DFT results

Calculations on orthorhombic RbAgSe₄ (space group P2₁2₁2₁) with r2SCAN+rVV10 shifted to the HSE06 gap yield a refractive index at 589 nm (along a) of 3.77, a refractive index at 589 nm (along b) of 3.39 and a refractive index at 589 nm (along c) of 2.90.
With r2SCAN shifted to the HSE06 gap, we obtain for monoclinic CsPO₃ (space group P2₁/c) a refractive index at 589 nm (along b) of 1.57, a refractive index at 589 nm (at 55° from a) of 1.58 and a refractive index at 589 nm (at 32° from c) of 1.60.
Calculations on tetragonal Cs₃Sn₂I₂Br₅ (space group I4/mmm) with r2SCAN+rVV10 shifted to the HSE06 gap yield a refractive index at 589 nm (across c) of 2.58 and a refractive index at 589 nm (along c) of 2.53.
With r2SCAN shifted to the HSE06 gap, we obtain for triclinic Hf₂ON₂ (space group P1) a refractive index at 589 nm (at 47° from c) of 2.55, a refractive index at 589 nm (at 27° from a) of 2.56 and a refractive index at 589 nm (nearly perpendicular to the ac plane) of 2.58.
Calculations on rhombohedral Cs₆PbCl₈ (space group R3̄) with r2SCAN shifted to the HSE06 gap + spin-orbit coupling yield a refractive index at 589 nm (across c) of 1.73 and a refractive index at 589 nm (along c) of 1.72.
With r2SCAN shifted to the HSE06 gap + spin-orbit coupling, we obtain for monoclinic RbTl₂IF₂ (space group P2₁/m) a refractive index at 589 nm (along b) of 2.11, a refractive index at 589 nm (at 33° from a) of 2.14 and a refractive index at 589 nm (at 46° from c) of 2.29.
With r2SCAN+rVV10 shifted to the HSE06 gap, we obtain for monoclinic Na₃Tb₂SbTe₆ (space group C2/m) a refractive index at 589 nm (perpendicular to the ab plane) of 3.19, a refractive index at 589 nm (along b) of 3.76 and a refractive index at 589 nm (along a) of 3.79.
With r2SCAN shifted to the HSE06 gap + spin-orbit coupling, we obtain for orthorhombic Na₃Ba₂SrBiSb₂ (space group Amm2) a refractive index at 589 nm (along a) of 3.50, a refractive index at 589 nm (along b) of 4.15 and a refractive index at 589 nm (along c) of 4.03.